First-principles data

Co₄Pt₅Zn (P4/mmm, tetragonal) by HSE06 (remark: doubtful: the cell isn't fully relaxed) → formation energy per atom -0.49 eV per atom
V2W5, (001) film, about 14 Å thick ({310} on the underlying cubic axes) by PBEsol → lattice parameter a 3.099 Å, length of lattice vector b 9.792 Å, average nearest-neighbor distance ⟨dNN⟩ 2.607 Å, geometric thickness (center to center of the outermost atoms) 12.43 Å
Rh₄PtGa₅ (P4/mmm, tetragonal), Va_Pt⁰, cell size N_atoms = 40 by r2SCAN → mean radial displacement of the defect's first coordination shell (positive outward) -0.059 Å, maximum host-atom displacement 0.095 Å
Y₂Au₃Ga₄Al (C222, orthorhombic), Zn_Ga (site 3 of 3), 1 out of 12 by vdW-DF3-opt2 (remark: doubtful: it includes the strain energy of another functional's geometry) → energy of substitution 0.29 eV
WCr (Pm3̄m, cubic), (110) slab, film 10.6 angstroms in thickness by HSE12 → electronic density of states near the Fermi level (within about 0.2 eV) 0.435 states/eV per atom
GeSbTe₃, 2D slab by HISS → electronic density of states near the Fermi level (within about 0.4 eV) 0.399 states/eV per atom
MoRh₃Zn₂ (P4/mmm, tetragonal), (101) slab, film 5.4 angstroms in thickness by HSE06 (remark: doubtful: it includes the strain energy of another functional's geometry) → specific surface energy 2.10 J m-2
Mn5Si3-type Zr₅Si₃, Ta_Zr (8-fold site), 1 out of 20 by PBEsol → electronic density of states near the Fermi level (within about 0.4 eV) 0.521 states/eV per atom